Computed values

crystal & case & theory & remark & net s spin on the atom (in its PAW sphere) [electrons] & net p spin on the atom (in its PAW sphere) [electrons] & net d spin on the atom (in its PAW sphere) [electrons] \\
\hline
InGaZnO$_4$ in a low-density amorphous state at 4.75 g/cm³ & Zn atom (neighbours O at 1.92, 1.97, 2.00 and 2.00 Å; nearest metal Zn at 3.17 Å; 3.14 Å from the defect) at an O vacancy holding one H (charge 0; as H on metal; the missing O was bonded to 2 In and 1 Ga; nearest metals Ga at 1.8 Å, In at 2.0 Å, In at 3.0 Å, Zn at 3.1 Å and In at 3.8 Å) & r²SCAN & a learned potential made the glass; this form is never the stable one in HSE06 & 0.002 & 0.002 & 0.004 \\